Simulation summary

* the transition state of the gas-phase ligand exchange Ni(acac)2 + AlH(CH3)2 → NiH(acac) + Al(acac)(CH3)2, triplet path, step 2 of 2; acac: acetylacetonate: ωB97X-D3(BJ) net spin population on the first reactant's atoms 1.82